Calculated properties

AlPoCl (Pnnm) / r2SCAN+rVV10 / average volume per atom 31 Å³ per atom
La$_{3}$O$_{2}$N (Pnma) / r2SCAN meta-GGA / average volume per atom 18 Å³ per atom